Calculated properties

Task: estimate the r2SCAN result for the Zn(W)⁰ defect in HfWZn₄ (F4̄3m) (24-atom cell).
Answer: average DOS within approximately ±0.4 eV of the Fermi level 0.369 states/eV per atom